DFT results

Within PBEsol, manganese on a lattice site in c-Si (q = +1, spin state 2S = 2) (remark: from a small supercell, whose images affect the defect strongly) is found to have a nearest-neighbor Mn–Si distance (4 Si atoms) of 2.36 Å.